crystal, space group, system, functional, remark, calculated electronic band gap [eV]
Sn2Al3RhY3, "P-62m, #189", "(10-10) surface, slab thickness = 12.4 Å", DFT-HSE06, -, 0.0
InYSe2S, "Cm, #8", -, r2SCAN+D3(BJ), -, 0.9
ReSnS3Se, "C2/m, #12", -, BEEF-vdW, -, 0.0
Ag3Pt, "Pm-3m, #221", -, DFT-PBEsol, -, 0.0
Ga3InBP5, "R3m, #160", "(11-20) surface, slab thickness = 3.8 Å", HISS, -, 2.5
Nb4Ru, C2/m, "(110) surface, 12.7 Å film", DFT-PBEsol, -, 0.0
Zn5RhY6, "Cmmm, #65", "(010) surface, slab thickness = 22.2 Å", HISS, -, 0.0
AlInS2, "P-1, #2", -, DFT-HSE06, -, 1.4
NbTaTi2N4, "I4/mmm, #139", "(100) surface, slab thickness = 6.5 Å", HSEsol, -, 0.0
NiIrO4, "I4_1md, #109", -, HSE12, -, 0.0
MnScGe, "P-62m, #189", "(10-10) surface, slab thickness = 11.3 Å", PBEsol+DMFT, -, 0.0
MgSnF6, R-3, "(11-20) surface, 13.3 Å film", HSE12, -, 7.8
TiAsS4, "P2/m, #10", "nanosheet, thickness of 2 layers", HSE06+D3(BJ), -, 0.0
ZrTi2S3Se3, "R3, #146", -, rev-vdW-DF2, -, 0.0
CuSr2P2O8, "C2/m, #12", "(001) surface, slab thickness = 6.3 Å", DFT-HSE06, not the ground state, 3.7
Ga3NP2, "I-4m2, #119", "(100) surface, slab thickness = 5.5 Å", DFT-r2SCAN, -, 0.5